At the OFR2 level, SiSn (space group P3m1) shows a calculated band gap Eg of 0.00 eV.
According to HSE06, barium zincate (space group P3121) has an E_f of -2.11 eV atom⁻¹.
According to r²SCAN+SOC, Mo3W5 (space group Pmm2) has an E_f of 0.10 eV atom⁻¹.
According to r2SCAN, Al3 Co1 Ti2 (space group R-3m) (P = 4 GPa) has an average DOS within approximately ±0.2 eV of the Fermi level of 0.828 states/eV per atom.
According to HSEsol, V2FePd5 (space group I4/mmm) has a calculated band gap Eg of 0.00 eV.
At the PBEsol level, Sc6InYN8 (space group R3m) shows an E_f of -1.73 eV atom⁻¹.
At the PBEsol level, N6 Sr1 (space group Fddd) (P = 2.5 GPa) shows a frequency of the lowest Γ-point optical mode (negative values denote imaginary frequencies) of 38.38 1/cm.
At the PBEsol level, I4 K2 Li1 Tl1 (space group P2/m) shows a frequency of the lowest Γ-point optical mode (negative values denote imaginary frequencies) of -53.29 1/cm, an orientationally averaged electronic relative permittivity εr,∞ of 3.871 and an isotropically averaged refractive index n(λ → ∞) of 1.968.